PBEsol run on Pt2AgB(100) (P2_1/m), 11.2 Å thick finished: work function = 5.2 eV
optB88-vdW run on Mg2LaPd2(100) (I4/mmm), 8.2 Å thick finished: work function = 3.6 eV
PBEsol run on LuPb2(101) (I4/mmm), 10.9 Å thick finished: work function = 3.8 eV
GAM run on ZrNi2Sn(10-10) (P6_3/mmc), 11.0 Å thick finished: work function = 3.6 eV
HSE06 run on SrAuP (I41md), (100) surface, 10.7 Å film (remark: doubtful: this k-mesh is coarse for a metal) finished: work function = 3.3 eV
AM05 run on La3Pd6Zn2Al, (10-10) slab, ~10 Å thick, indexed on the ordered crystal's axes finished: work function = 2.9 eV
BEEF-vdW run on Sr3NiAu(110) (C2/m), 12.0 Å thick finished: work function = 2.8 eV
r2SCAN+rVV10 run on ScCo6Ge6 (P6/mmm), (10-11) surface, 3.8 Å film finished: work function = 4.7 eV
HSE06 run on Pt2Cu (Cmcm), (100) surface, 3.8 Å film finished: work function = 5.2 eV
PBEsol run on Hf3Si(100) (I-4), 10.8 Å thick finished: work function = 3.7 eV
PBEsol run on Ru4FeIr4(101) (I4/mmm), 13.6 Å thick finished: work function = 5.0 eV
r2SCAN run on ZrCo2As2(100) (P4/nmm), 5.9 Å thick (remark: doubtful) finished: work function = 4.4 eV
HSE06 run on MgPd5Al4(110) (P4/mmm), 8.6 Å thick finished: work function = 4.6 eV
r2SCAN run on Ca5PdAu4, (110) film, about 8 Å thick, with Li for the outermost Au finished: work function = 3.2 eV
HSE03+SOC run on Hf2PtSi2(100) (P4/mbm), 9.5 Å thick (remark: doubtful: this k-mesh is coarse for a metal) finished: work function = 3.6 eV
PBEsol run on ZrAgZn2(110) (Fm-3m), 4.5 Å thick finished: work function = 4.2 eV
PBEsol run on Pd2Ga2Al, (10-10) slab, ~11 Å thick, indexed on the ordered crystal's axes finished: work function = 4.7 eV
HISS run on Ti5NiGa4(110) (P4/mmm), 5.9 Å thick finished: work function = 4.3 eV
PBEsol run on Sc4Pt2Ag(0001) (R-3m), 7.4 Å thick finished: work function = 2.8 eV
HISS run on Sr8Ca(001) (I4/mmm), 8.8 Å thick finished: work function = 2.6 eV
vdW-DF3-opt1 run on Hf4NbC2N3 (Cm), (010) surface, 9.0 Å film finished: work function = 3.0 eV
r2SCAN+SOC run on CaYPt4Sn2(11-20) (P-6m2), 6.8 Å thick finished: work function = 4.0 eV
LDA run on MgZnGa(110) (C2/m), 11.1 Å thick finished: work function = 4.5 eV
PBEsol run on IrRh2In3, (010) slab, film thickness ~13 Å, {110}-oriented with respect to the parent cubic axes, Tl in place of the outermost In finished: work function = 4.6 eV